Relaxed structures from a DFT study of the etch step H(g) → H (on the site's own Si), with the surface's Si-C parted (the first reaction of H• near the Si-O back bond of (*CH2)2(*O)SiF; CH2 in place of two of the site's O neighbours) on α-cristobalite SiO2(101) with 4.9 single silanols per nm²

They can include metastable forms, forms that only their symmetry keeps from distorting, and reference structures, such as a clean host or a free molecule. Many lattices were held, and may come from another functional. Learned potentials proposed many of the starting structures, and made any amorphous part.

A slab (2 C, 1 F, 20 H, 61 O and 32 Si atoms, net moment 1 μB), relaxed in r2SCAN+rVV10 with the first 40 atoms held:
116
Lattice="12.8567 0 0 -2.0524 12.6918 0 0 0 22.5" pbc="T T F"
H 7.08 2.814 6
H 3.353 5.987 6
H -0.375 9.16 6
H 8.755 12.333 6
H 1.73 0.184 6.474
H 10.859 3.357 6.474
H 7.132 6.53 6.474
H 3.405 9.703 6.474
O 5.86 1.102 7.332
O 2.133 4.275 7.332
O 11.262 7.448 7.332
O 7.535 10.621 7.332
Si 6.589 2.542 7.355
Si 2.862 5.715 7.355
Si -0.866 8.888 7.355
Si 8.264 12.061 7.355
Si 2.254 0.295 7.843
O 9.267 0.518 7.774
Si 11.383 3.467 7.843
O 5.539 3.691 7.774
Si 7.656 6.64 7.843
O 1.812 6.864 7.774
Si 3.929 9.813 7.843
O 10.941 10.037 7.774
O 0 2.816 7.898
O 9.129 5.989 7.898
O 5.402 9.162 7.898
O 1.675 12.335 7.898
Si 5.232 0.017 8.345
O 2.383 1.84 8.29
Si 1.505 3.19 8.345
O 11.512 5.013 8.29
Si 10.634 6.363 8.345
O 7.785 8.186 8.29
Si 6.907 9.536 8.345
O 4.058 11.358 8.29
O 7.806 2.577 8.414
O 4.078 5.75 8.414
O 0.351 8.923 8.414
O 9.481 12.096 8.414
Si 10.779 11.24 8.844
Si 9.1 1.712 8.863
O 10.407 2.668 8.868
Si 5.377 4.893 8.854
O 6.681 5.847 8.866
Si 1.648 8.066 8.852
O 2.954 9.019 8.868
O -0.771 12.19 8.866
O 5.256 0.618 9.846
O 1.58 3.918 9.78
O 10.647 7.003 9.826
O 6.946 10.147 9.834
O 10.562 10.664 10.334
O 8.889 1.126 10.364
O 5.186 4.323 10.357
O 1.423 7.514 10.354
O 0.331 2.139 11.147
Si 0.947 3.63 11.225
Si 4.567 0.412 11.294
O 9.211 5.348 11.266
Si 10.005 6.76 11.285
O 5.52 8.437 11.257
Si 6.294 9.859 11.275
O 1.755 11.662 11.3
O 3.477 1.612 11.517
O -0.162 4.746 11.578
O 9.009 7.977 11.646
O 5.249 11.049 11.61
O 11.07 0.791 11.823
Si 9.541 1.322 11.849
Si -1.756 10.851 11.844
Si 5.686 4.479 11.891
Si 1.937 7.656 11.881
O 3.412 7.027 12.025
O -0.316 10.134 12.008
O 7.166 3.854 12.076
Si 12.58 1.117 12.243
O 9.586 2.907 12.197
O -1.52 12.408 12.224
O 5.77 6.024 12.347
O 2.059 9.21 12.346
O 2.1 3.721 12.356
Si 8.71 4.255 12.359
O 11.189 6.756 12.385
Si 4.942 7.409 12.378
O 7.441 9.898 12.414
Si 1.196 10.578 12.358
H 6.253 1.567 12.528
C 5.796 0.575 12.646
Si 3.329 2.727 12.689
Si -0.372 5.863 12.741
O 4.671 3.622 12.826
O 0.912 6.846 12.835
Si 8.805 9.104 12.799
O 10.038 10.151 12.835
Si 5.129 12.088 12.856
C 8.727 0.328 13.186
H 7.44 12.318 13.538
H 5.269 0.602 13.608
O -0.178 1.817 13.717
O 1.318 11.334 13.808
O 8.835 4.853 13.86
O 5.146 8.032 13.863
H 8.52 1.011 14.022
H 4.931 8.959 14.023
H 0.713 1.823 14.103
O 2.907 1.981 14.085
F 4.801 11.136 14.122
H 3.147 1.05 14.178
H -0.451 4.195 14.226
H 9.721 5.039 14.195
O -0.703 5.123 14.15
O 8.71 8.474 14.282
H 7.969 7.89 14.474
H 1.218 10.795 14.596
H 6.86 0.977 15.71

A slab (2 C, 1 F, 20 H, 61 O and 32 Si atoms, net moment 1 μB), relaxed in r2SCAN+rVV10 with the first 40 atoms held:
116
Lattice="12.8567 0 0 -2.0524 12.6918 0 0 0 22.5" pbc="T T F"
H 7.08 2.814 6
H 3.353 5.987 6
H -0.375 9.16 6
H 8.755 12.333 6
H 1.73 0.184 6.474
H 10.859 3.357 6.474
H 7.132 6.53 6.474
H 3.405 9.703 6.474
O 5.86 1.102 7.332
O 2.133 4.275 7.332
O 11.262 7.448 7.332
O 7.535 10.621 7.332
Si 6.589 2.542 7.355
Si 2.862 5.715 7.355
Si -0.866 8.888 7.355
Si 8.264 12.061 7.355
Si 2.254 0.295 7.843
O 9.267 0.518 7.774
Si 11.383 3.467 7.843
O 5.539 3.691 7.774
Si 7.656 6.64 7.843
O 1.812 6.864 7.774
Si 3.929 9.813 7.843
O 10.941 10.037 7.774
O 0 2.816 7.898
O 9.129 5.989 7.898
O 5.402 9.162 7.898
O 1.675 12.335 7.898
Si 5.232 0.017 8.345
O 2.383 1.84 8.29
Si 1.505 3.19 8.345
O 11.512 5.013 8.29
Si 10.634 6.363 8.345
O 7.785 8.186 8.29
Si 6.907 9.536 8.345
O 4.058 11.358 8.29
O 7.806 2.577 8.414
O 4.078 5.75 8.414
O 0.351 8.923 8.414
O 9.481 12.096 8.414
Si 10.776 11.241 8.846
Si 9.1 1.712 8.863
O 10.409 2.662 8.858
Si 5.376 4.891 8.854
O 6.679 5.846 8.864
Si 1.647 8.064 8.851
O 2.956 9.015 8.871
O -0.769 12.185 8.866
O 1.618 3.934 9.771
O 10.685 7.031 9.812
O 6.899 10.133 9.85
O 5.267 0.585 9.86
O 1.415 7.492 10.347
O 10.516 10.702 10.344
O 8.908 1.154 10.382
O 5.197 4.294 10.351
O 0.395 2.14 11.119
Si 1.013 3.626 11.22
O 9.025 5.602 11.243
O 1.746 11.561 11.235
Si 4.567 0.303 11.294
Si 10.019 6.873 11.268
O 5.657 8.277 11.27
Si 6.302 9.764 11.299
O 3.484 1.498 11.546
O -0.11 4.716 11.588
O 9.158 8.18 11.618
O 5.14 10.824 11.702
O 11.101 0.856 11.813
Si 9.648 1.571 11.78
O 9.8 3.192 11.794
Si 11.081 10.899 11.843
Si 5.732 4.38 11.879
Si 1.929 7.622 11.874
O 7.24 3.805 12.019
O 3.421 7.021 11.991
O -0.371 10.115 11.952
Si 12.622 1.149 12.227
Si 8.755 4.353 12.233
O -1.475 12.447 12.208
H 6.549 1.138 12.308
O 2.188 3.687 12.334
Si 1.136 10.532 12.331
O 5.753 5.905 12.402
O 11.188 6.706 12.371
Si 4.963 7.308 12.38
O 2.001 9.168 12.355
O 7.439 9.925 12.431
C 5.828 0.385 12.649
Si 3.373 2.642 12.69
Si -0.368 5.827 12.74
O 4.762 3.464 12.807
O 0.924 6.799 12.839
Si 8.837 9.209 12.826
O 10.019 10.307 12.901
Si 4.732 11.573 13.077
C 8.887 1.135 13.374
H 5.385 0.79 13.567
O -0.139 1.868 13.694
H 8.057 1.666 13.827
O 8.931 4.759 13.791
O 1.147 11.296 13.782
O 5.134 7.947 13.864
F 3.784 10.566 13.937
H 5.865 11.716 13.995
H 9.484 0.56 14.076
H 3.043 0.953 14.117
H 0.741 1.848 14.101
O 2.943 1.916 14.093
H 9.826 4.955 14.104
O -0.722 5.081 14.142
H 4.572 8.693 14.102
H -0.469 4.151 14.208
O 8.743 8.508 14.276
H 1.801 10.957 14.401
H 7.959 7.986 14.475

A slab (2 C, 1 F, 20 H, 61 O and 32 Si atoms, net moment 1 μB), relaxed in r2SCAN+rVV10 with the first 40 atoms held:
116
Lattice="12.8567 0 0 -2.0524 12.6918 0 0 0 22.5" pbc="T T F"
H 7.08 2.814 6
H 3.353 5.987 6
H -0.375 9.16 6
H 8.755 12.333 6
H 1.73 0.184 6.474
H 10.859 3.357 6.474
H 7.132 6.53 6.474
H 3.405 9.703 6.474
O 5.86 1.102 7.332
O 2.133 4.275 7.332
O 11.262 7.448 7.332
O 7.535 10.621 7.332
Si 6.589 2.542 7.355
Si 2.862 5.715 7.355
Si -0.866 8.888 7.355
Si 8.264 12.061 7.355
Si 2.254 0.295 7.843
O 9.267 0.518 7.774
Si 11.383 3.467 7.843
O 5.539 3.691 7.774
Si 7.656 6.64 7.843
O 1.812 6.864 7.774
Si 3.929 9.813 7.843
O 10.941 10.037 7.774
O 0 2.816 7.898
O 9.129 5.989 7.898
O 5.402 9.162 7.898
O 1.675 12.335 7.898
Si 5.232 0.017 8.345
O 2.383 1.84 8.29
Si 1.505 3.19 8.345
O 11.512 5.013 8.29
Si 10.634 6.363 8.345
O 7.785 8.186 8.29
Si 6.907 9.536 8.345
O 4.058 11.358 8.29
O 7.806 2.577 8.414
O 4.078 5.75 8.414
O 0.351 8.923 8.414
O 9.481 12.096 8.414
Si 10.778 11.241 8.843
Si 9.1 1.712 8.863
O 10.407 2.668 8.867
Si 5.377 4.892 8.854
O 6.681 5.847 8.867
Si 1.649 8.066 8.852
O 2.955 9.019 8.868
O -0.771 12.189 8.867
O 5.258 0.619 9.846
O 1.58 3.918 9.781
O 10.649 7.001 9.827
O 6.945 10.149 9.834
O 10.55 10.668 10.334
O 8.889 1.125 10.362
O 5.187 4.318 10.355
O 1.431 7.515 10.357
O 0.328 2.133 11.141
Si 0.944 3.624 11.223
Si 4.566 0.407 11.293
O 9.191 5.362 11.267
Si 10.002 6.764 11.285
O 5.527 8.436 11.26
Si 6.296 9.862 11.276
O 1.761 11.653 11.295
O 3.472 1.604 11.512
O -0.166 4.738 11.578
O 9.015 7.989 11.641
O 5.25 11.05 11.613
O 11.065 0.786 11.827
Si 9.54 1.33 11.846
Si 11.096 10.851 11.841
Si 5.685 4.47 11.89
Si 1.936 7.658 11.888
O 3.414 7.039 12.043
O -0.322 10.13 11.989
O 7.164 3.846 12.083
Si 12.576 1.114 12.241
O 9.597 2.92 12.174
O -1.522 12.406 12.227
O 5.768 6.016 12.342
O 2.096 3.714 12.356
Si 8.708 4.257 12.355
O 11.182 6.746 12.389
Si 4.951 7.407 12.381
O 2.047 9.211 12.359
O 7.444 9.908 12.413
Si 1.185 10.579 12.353
H 6.239 1.561 12.547
C 5.787 0.566 12.652
Si 3.326 2.717 12.686
Si -0.375 5.855 12.741
O 4.668 3.614 12.823
O 0.909 6.839 12.833
Si 8.804 9.109 12.799
O 10.043 10.149 12.842
Si 5.131 12.09 12.858
C 8.709 0.363 13.19
H 5.254 0.579 13.611
H 7.427 12.386 13.595
O -0.176 1.824 13.711
O 1.279 11.351 13.798
O 8.838 4.842 13.861
O 5.184 8.023 13.865
H 8.457 1.068 13.995
H 4.938 8.94 14.039
H 3.119 1.021 14.137
H 0.714 1.825 14.096
O 2.914 1.964 14.08
F 4.825 11.138 14.129
H -0.457 4.18 14.215
H 9.726 5.04 14.187
O -0.699 5.112 14.15
O 8.696 8.464 14.275
H 7.933 7.905 14.459
H 1.072 10.843 14.587
H 8.382 11.191 15.224
